First-principles data

monoclinic HfO2, point defect As_{O}, O site surrounded by 3 Hf atoms averaging 2.08 Å away, m_tot(q = +3) = 0 μB, m_tot(q = +2) = 1 μB, q = +3 not in its ground-state configuration by HISS (remark: it has rearranged away from the named sites; one charge is never the lowest (negative U); the host also self-traps holes; such barriers missed their lab check, and real ones can be far lower) -> classical capture barrier from the configuration-coordinate curves (hole capture at charge +2) 1.44 eV, Marcus capture barrier (hole capture at charge +2) 0.27 eV
4H-SiC, point defect Ta_{Si}, Si(k) site, total magnetization 1 μ_B (q = 0) and 2 μ_B (q = -1) by r2SCAN (remark: one charge would lose its carrier to a band; the carrier changes its orbital on the way; such barriers missed their lab check, and real ones can be far lower) -> classical capture barrier from the configuration-coordinate curves (electron capture at charge 0) 0.14 eV, Marcus capture barrier (electron capture at charge 0) 0.14 eV